According to PBEsol on HSE06 geometries, the (Cᵢ + Sn(Si)) complex in diamond cubic elemental silicon in Fd3̄m, #227 (charge +1, spin 1/2, about Cs symmetry, nucleus: Si with 4 Si at 2.31 to 2.36 Å, 3.39 Å from the atom with the most spin, mean of 2 alike) (remark: sensitive to the k-mesh; rough, as it's sensitive to the k-mesh; the isotropic part lacks core polarization) has a ²⁹Si Fermi contact term of -25.7 MHz and an anisotropic HF interaction constant b for ²⁹Si (defined by A∥ = a + 2b) of -1.61 MHz.